- tetragonal Ga₂ZnCu₅ [I4/mmm]: DFT (r2SCAN) shortest Cu–Cu distance 2.52 angstrom, nearest-neighbour bond length d(Cu–Zn) 2.52 angstrom, nearest-neighbour bond length d(Cu–Ga) 2.55 angstrom
- monoclinic PuPbNa₂Se₄ [P2/m]: r2SCAN+rVV10 n-type DOS effective mass 17 m_e, NC (300 K) 1.8e+21 cm^-3, energy offset of the next same-spin conduction band 0.02 eV, effective mass of a hole (m*h) 1.2 m_e, valence-band density-of-states effective mass 3.0 m_e, effective density of states in the valence band at 300 K 1.3e+20 cm^-3
- tetragonal NiZrP₂ [P4/nmm]: DFT (r2SCAN) D(EF) 0.25 per eV per atom
- LaMgNiIn3 [Pmma]: DFT (r2SCAN) imaginary part of the interband dielectric function at 3 eV 17, imaginary part of the interband dielectric function at 5 eV 6.5
- K2Ba2US6 [C2/m]: r2SCAN+rVV10 mean Bader basin volume V_Bader of K 22.6 Å^3, mean Bader basin volume V_Bader of Ba 27.9 Å^3, mean Bader basin volume V_Bader of U 17.5 Å^3, mean Bader basin volume V_Bader of S 36.4 Å^3
- orthorhombic TlSrRb₂Sb₂ [Pmc2₁]: r2SCAN+rVV10 Sr 4d partial density of states at the Fermi level per eV per Sr atom 0.068, Tl 6s partial density of states at the Fermi level per eV per Tl atom 0.20, Tl 6p partial density of states at the Fermi level per eV per Tl atom 0.089, Sb 5s partial density of states at the Fermi level per eV per Sb atom 0.015, Sb 5p partial density of states at the Fermi level per eV per Sb atom 0.23
- triclinic VInNa₂Br₆ [P1]: hybrid DFT (HSE06) magnitude of the largest V magnetic moment within atomic spheres 1.87 μB
- La3YGe2C [Immm]: DFT (r2SCAN) imaginary part of the interband dielectric function at 3 eV 11, imaginary part of the interband dielectric function at 5 eV 9.2